Calculated properties

ωB97M-V//r2SCAN+rVV10 gives the reaction O-H* + Ti(NMe2)4 → O-Ti(NMe2)3* + HNMe2 (first ligand exchange) on hydroxylated hexagonal La2O3(0001), with 10.0 OH per nm² (1.20 nm² cell) (remark: r2SCAN+rVV10 missed its lab check on barriers) an activation energy with respect to the adsorbed reactant of 0.34 eV, a ΔE_TS with reactants at infinite separation as reference of -0.96 eV, an energy barrier of the reverse surface reaction, from adsorbed products of 1.00 eV and an overall energy barrier including desorption (largest rise from any state to a later one) of 0.34 eV.
BEEF-vdW on rev-vdW-DF2 geometries gives an ordered monolayer of the thiol C4H10S (R-SH → RS* + H*, R = butyl, H* on a surface anion) on unfunctionalized MgO(100) (areal density 3.79 nm⁻², 1-molecule supercell) (remark: this kind of calculation missed its lab check; such changes were mostly too negative; protons moved, so the layer isn't quite the equation's product) a coating-induced vacuum level shift without band bending of -1.02 eV.
DFT-r2SCAN predicts that silver segregated at the Cu(111)∥W(110) coincidence interface (1 solute per 1.11 nm², 10:8 surface unit cell match, twist angle 5.3°, W strain -0.3% and -2.3%) (remark: this method missed its lab check; an idealized interface, with no sites tried inside the W; the conductor would break within itself first) has a Rice-Wang strengthening energy per solute atom (positive = strengthening, negative = embrittling), solute remaining on the W surface of -0.55 eV and an areal change in interface separation energy caused by the solute, solute left on the W surface of -0.08 J/m2.
rev-vdW-DF2 on r2SCAN+rVV10 geometries gives the reaction Si-O + HCl → Si-Cl + H-O of one molecule with one Si-O bond in La2Si2O7 in non-crystalline form (site selected as typical, Si–O distance 1.66 Å, first shell of 4 O for the attacked Si and 2 Si for the leaving O, Si–O–Si = 118°) (remark: the same calculation in r2SCAN+rVV10 missed its lab check on reaction energies; a learned potential made the glass; other bonds change too; the search is unsure in glasses with a metal; the molecule splits at another bond first) an energy of reaction from the separated gas molecule and glass, negative when energetically favored of 1.40 eV.
harmonic transition-state theory on optB88-vdW//rev-vdW-DF2 gives the reaction H2O* + Br* → HBr* + OH* on Si-terminated Mo5Si3(110) (remark: the same calculation in rev-vdW-DF2 missed its lab check on barriers; the path's real top is probably higher; only an estimate, as no saddle converged) a log10 k_fwd (s⁻¹ per site, unit coverages) at 200 °C of 4.3, a log10 k_fwd (s⁻¹ per site, unit coverages) at 300 °C of 5.9, a log10 k_fwd (s⁻¹ per site, unit coverages) at 400 °C of 6.9 and a log₁₀(k_−1/s⁻¹), reverse step, per site with θ = 1 for each reacting adsorbate, T = 300 °C of 12.5.
RPBE on rescaled r2SCAN geometries predicts that a freestanding [001]-oriented nanowire, 1.07 nm in diameter, of IrSi in Pnma (wire stoichiometry Ir20Si20, 40 atoms in the 1D unit cell) has a g(E_F), electronic density of states per atom at the Fermi level of 0.469 states/(eV atom).
DFT-r2SCAN predicts that an extra Rh atom in amorphous ZnSnO3 (charge +3, mean over cells' lowest sites) (remark: this method missed its lab check; a learned potential made the glass) has a d_min(Rh–X), X = any neighbouring atom of 1.95 Å.
RPBE on r2SCAN+rVV10 geometries gives one V atom on free-standing single-layer 1H-MoS2 with a lone substitutional Re on one Mo position (remark: not checked against measurements; assumes that the spin changes freely; a lower state that displaces an atom of the sheet isn't counted) a ΔE‡ for passage through the sheet from the most stable site of 2.05 eV.
RPBE on r2SCAN+rVV10 geometries predicts that a shorted metal-ferroelectric-metal structure of Pca2_1 Hf0.5Zr0.5O2(001) with Ti-terminated TiN(111) as top and bottom electrodes (8 cation planes thick, ordered alloy, at -1% biaxial strain, rock-salt TiN strained to fit the film, abrupt single-domain model, polarization counted from cubic fluorite) (remark: the same calculation in r2SCAN+rVV10 missed its lab check; includes any change in the interface's bonding) has an electron barrier with polarization pointing away from the electrode minus that with it pointing toward the electrode of -0.03 eV.
r2SCAN+rVV10 predicts that an O atom (in a molecule with no bond to the surface; bonded to H and C; donating an H bond to O) of intact adsorbed 2,2,6,6-tetramethyl-3,5-heptanedione (enol) on β-Si3N4 (0001) with surface densities of 6.0 nm⁻² for NH2 and 6.0 nm⁻² for NH (surface coverage 0.67 nm⁻²) has a d(O–H) of 1.03 Å, a d(O–C) of 1.32 Å, a H···O hydrogen-bond length (as donor) of 1.48 Å and a vertical position with respect to the top non-H surface atom prior to adsorption of 3.1 Å.
PBEsol on r2SCAN geometries gives vacancy-mediated migration of Fe in Ti3SiC2 in P6_3/mmc (substitutional on the Si site, paired with V_Si) (remark: the same calculation in r2SCAN missed its lab check; a lower path may be missing; diffusion in real samples may be far faster) an activation energy of diffusion with equilibrium vacancies, referenced to bulk Si of 3.39 eV.
B3LYP-D4/C-PCM with no outer waters gives the [Sc(C6H4O2)2(H2O)2]⁻ anion in water (distorted octahedral, singlet, ligand bound by 4 phenolic O; ligand, in any protonation state: catecholate) a maximum harmonic frequency ω_max of 3833 cm⁻¹.
DD-RSH-CAM predicts that vanadium on the Zn site in zinc-blende ZnTe (remark: spin-orbit coupling matters here, and is left out; less sure for a partly filled d or f shell; this method missed its lab check) has a charge-state transition level (+/0) referenced to the VBM of 0.48 eV and a charge-state transition level (+/0) under the CBM of 2.32 eV.
RPBE on rescaled r2SCAN geometries gives an unsupported 3.01-nm-thick nanosheet with (11-20) faces, made of Os in P6_3/mmc (number of atomic layers: 22, T: 300 K, transport axis: [1-100]) (remark: not checked against measurements; functionals differ widely on its moments) a ballistic conductance per unit width of 24.8 G₀/nm, a ballistic conductance per unit area of 0.633 ×10¹⁵ S/m², a (G_bal/A)/(G_bal/A)_bulk of 0.566, a fraction of bulk conductivity at the same constant scattering time of 0.247 and a percentage of ballistic conductance carried by majority-spin electrons of 50 %.
DFT-r2SCAN predicts that an In atom (with a share of the trapped electrons; neighbours O at 2.18, 2.21, 2.22 and 2.35 Å; nearest metal Zn at 2.65 Å; 1.7 Å from the defect) at an O vacancy (charge 0; the missing O was bonded to 2 In and 2 Zn; nearest metals In at 1.7 Å, Zn at 2.1 Å, Zn at 2.4 Å, In at 2.6 Å and Zn at 3.2 Å) in amorphous In-Zn oxide (In:Zn = 1:2) (remark: not checked against measurements; a learned potential made the glass; it may ionize in a larger cell; with the core hole its sign may differ) has an initial-state chemical shift of the In 1s binding energy from its mean in the defect-free film of 0.31 eV and a defect-induced initial-state shift in the In 1s binding energy of the same atom of 0.17 eV.
PBEsol on HSE06 geometries predicts that F on the O site adjacent to B on the Si site (F_O–B_Si) in zircon-type HfSiO4 (charge -1, spin 1/2, about Cs symmetry, nucleus: B with 3 O at 1.44 to 1.46 Å, part of the defect and with the most spin) (remark: this charge is never the stable one) has an a_iso(¹¹B) of 158 MHz, a dipolar hyperfine coupling T of ¹¹B (A∥ = a_iso + 2T) of 24.1 MHz and a Voronoi spin population of the atom of 0.359 electrons.
RPBE gives a Ge dangling bond with three Ge back-bonds in the near-interface region of Ge(001) covered by HfO2 (0.7 Å into the Ge from interface 2, the lower (001) face of Ge against HfO2, total charge 0, reaction: Ge• + HF → Ge-F + H) (remark: one path at one site in one model; not checked against measurements) a ΔE_rxn (separated reactants → separated products) of 1.38 eV.
DFT-HSE06 gives C on the B site adjacent to Be on the B site (C_B–Be_B) in h-BN (measured cell parameters, net charge -1, electron spin 1/2, defect symmetry close to Cs) a sum of B atomic spin populations of 0.35 electrons, a sum of Be atomic spin populations of 0.01 electrons, a sum of C atomic spin populations of 0.51 electrons and a sum of N atomic spin populations of 0.13 electrons.
HSE06 on r2SCAN geometries gives an O atom (bonded to 2 Ga and 1 Zn at 1.84 to 1.92 Å) in amorphous Ga-Zn oxide (Ga:Zn = 5:1) (defect-free, quenched sample 7) (remark: such values missed their lab check; a learned potential made the glass) an oxygen-17 quadrupolar coupling C_Q of 6.67 MHz.
RPBE//rev-vdW-DF2 gives the reaction Ni(EtCp)2* → Ni(EtCp)* + (EtCp)* on Ni/Si-terminated NiSi(111) precovered with 3.9 CH3 per nm² (1.54 nm² surface supercell) (remark: a lower path may have been missed; any barrier to entering the layer is left out; DFT didn't follow the whole path) an apparent activation energy relative to the gas-phase reactant of 2.00 eV.
r2SCAN+rVV10 predicts that Ge(100)-(2×1), with one H on each dimer atom, after replacing 6.3 H per nm² by Cl (1.28 nm² cell) has a no. of broken back bonds (whole cell) of 0.
DFT-r2SCAN predicts that Al3Sc (L12, Cu3Au structure type), Σ5 (310)[001] symmetric tilt GB, Ta on Al site (one solute per 1.06 nm² of boundary area) (remark: not checked against measurements) has an E_seg,min (from a substitutional site in bulk Al3Sc, negative if bound) of -1.51 eV.
binary-encounter-Bethe (BEB) theory on G0W0 levels//ωB97X-D3(BJ) predicts that gaseous Si(allyl)H3 (name: (allyl)silane) (remark: not checked against measurements) has an electron-impact ionization rate constant (Maxwellian EEDF, T_e = 2 eV) of 2.8e-16 m³/s, an electron-impact ionization rate constant (Maxwellian EEDF, T_e = 3 eV) of 2.5e-15 m³/s, an electron-impact ionization rate constant (Maxwellian EEDF, T_e = 5 eV) of 1.7e-14 m³/s and an electron-impact ionization rate constant (Maxwellian EEDF, T_e = 10 eV) of 8.9e-14 m³/s.
DFT-r2SCAN gives an interstitial Cr impurity in hydrogenated silicon carbonitride dielectric (amorphous SiCN:H, [H] = 39 at.%) (+3 charge state, Fermi level at the middle of the gap, averaged over supercells using the most stable site in each) (remark: not checked against measurements; the glass is a bond-switching model; the glass settled further in some cells) a solution energy with bulk chromium as the reference state of 6.15 eV and a solution energy relative to a free Cr atom of 2.66 eV.